First-principles data

crystal	system	functional	remark	result
BF3 adsorbed on θ-TaN(0001), with a full layer of NH in the places of the next N	coverage 1.12 per nm², intact	rev-vdW-DF2	not checked against measurements; an idealized termination; a bond of the surface opens	energy of adsorption, negative when adsorption is favorable -0.74 eV
Si2H6 adsorbate on a hydroxylated Y2O3(111) surface (bixbyite structure) with a bridging OH coverage of 3.1 per nm²	coverage 0.52 per nm², intact	RPBE-D3//r²SCAN+rVV10	not checked against measurements	energy of adsorption, negative when adsorption is favorable -0.74 eV
single Cl atom on clean rutile-phase SnO2(110)	coverage 0.78 per nm²	RPBE-D3//r²SCAN+rVV10	not checked against measurements; depends on the slab's thickness	energy of adsorption, negative when adsorption is favorable -1.46 eV; adsorption energy per half Cl2 molecule consumed, free Cl2 as reference -0.17 eV
Al(N(CH3)2)(CH3)2 adsorbed on Mo(110)	-	RPBE//rev-vdW-DF2	the same calculation in rev-vdW-DF2 missed its lab check; some starts fell apart, so it may be short-lived	Ead (negative = bound) -0.86 eV; E_form using solid Al and CH4, NH3 and H2 gases as references 2.54 eV